Y5Si3 (P63/mcm): calculated and measured properties

### Density
| source | value | notes |
|---|---|---|
| r2SCAN+rVV10 | 4.47 g/cm³ | calculated |
| DFT (r2SCAN) | 4.43 g/cm³ | calculated |
| revTPSS | 4.52 g/cm³ | calculated |
| DFT-PBE | 4.45 g/cm³ | calculated |
| expt. | 4.46 g/cm³ | Mn5Si3 type |
| expt. | 4.514 g/cm³ | X-ray |
| expt. | 4.5 g/cm³ | D8_8 |
| expt. | 4.56 g/cm³ | X-ray |